compound & symmetry & system & functional & nuclear quadrupole coupling constant (NQCC) of gallium-69 [MHz] & spin density integrated over the atom's Voronoi cell [electrons] \\
\hline
wurtzite GaN & P63mc & Ni on Ga's site, charge -1, spin 1, about C1 symmetry, nucleus: Ga with 4 N at 1.91 to 1.96 Å, 3.13 Å from the atom with the most spin & r2SCAN on HSE06 geometries & -9.51 & 0.003 \\